Computed values

| compound | case | theory | remark | result |
|---|---|---|---|---|
| Ti at the Mo(110)/α-quartz SiO2(0001) coincidence interface with O-terminated SiO2 | solute occupying the most compressed Mo site, one per 1.19 nm², surface cells matched 17:6, rotated by 4.7°, SiO2 strained -0.9% and -4.3% | DFT (r2SCAN) | not checked against measurements; an idealized interface, with no sites tried inside the SiO2; the partner has distorted | segregation energy ΔE_seg from a bulk Mo substitutional site (negative if bound) -0.88 eV |
| Ge at the Σ13 (431)[-111] symmetric tilt grain boundary in bcc Mo | substituting for Mo 2.3 Å from the boundary plane, one solute atom per 1.01 nm² | DFT (r2SCAN) | this method missed its lab check | segregation energy ΔE_seg from a bulk Mo substitutional site (negative if bound) -0.32 eV |
| Ta at the coincidence interface of Mo(110) with Ta-terminated WC-type TaN(0001) | one impurity atom per 1.05 nm², near-coincidence match of 15:14 surface cells, in-plane rotation 0.4°, misfit accommodated by straining TaN 1.4% and -0.7% | DFT (r2SCAN) | not checked against measurements; an idealized interface, with no sites tried inside the TaN | segregation energy at the most stable site, relative to a substitutional site in bulk Mo (negative = favorable segregation) 0.04 eV |
| Ag at the Mo(110)/α-Al2O3(0001) coincidence interface with Al-terminated α-Al2O3 | solute occupying the most compressed Mo site, one per 0.77 nm², surface cells matched 11:4, rotated by 7.1°, Al2O3 strained 2.4% and -3.9% | DFT (r2SCAN) | not checked against measurements; an idealized interface, with no sites tried inside the Al2O3; the cell's two interfaces act on each other across the thin layer | segregation energy ΔE_seg from a bulk Mo substitutional site (negative if bound) -0.44 eV |
| Cl segregated to the coincidence interface between Mo(110) and Ru(0001) | one solute atom per 1.05 nm², with Ru strained 3% and 0.9% to fit a 15:16 surface-cell match at 24.7° rotation | DFT-PBEsol | not checked against measurements; an idealized interface, with no sites tried inside the Ru | segregation energy at the most stable site, relative to a substitutional site in bulk Mo (negative = favorable segregation) -1.18 eV |
| phosphorus at the coincidence-lattice interface of molybdenum (110) with the nitrogen-terminated (111) face of TiN | one impurity atom per 0.98 nm², near-coincidence match of 14:13 surface cells, in-plane rotation 0.8°, misfit accommodated by straining TiN 0.2% and -2.7% | RPBE | not checked against measurements; an idealized interface, with no sites tried inside the TiN | segregation energy at the most stable site, relative to a substitutional site in bulk Mo (negative = favorable segregation) -0.49 eV |
| Ta at the Mo(110)/β-Si3N4(0001) coincidence interface | one impurity atom per 1.05 nm², near-coincidence match of 15:2 surface cells, in-plane rotation 19.5°, misfit accommodated by straining Si3N4 3.6% and 1.5% | DFT-PBEsol | not checked against measurements; an idealized interface, with no sites tried inside the Si3N4 | segregation energy at the most stable site, relative to a substitutional site in bulk Mo (negative = favorable segregation) -0.32 eV |
| F at the coincidence interface of Mo(110) with Ti(0001) | most stable interstitial site, one solute atom per 1.05 nm², matched at 15:14 surface cells, rotated by 0.4°, Ti strained by 1.4% and -0.6% | DFT (r2SCAN) | not checked against measurements; an idealized interface, with no sites tried inside the Ti; the partner has distorted; a lower, rearranged form isn't counted | segregation energy ΔE_seg from a bulk Mo substitutional site (negative if bound) -4.94 eV |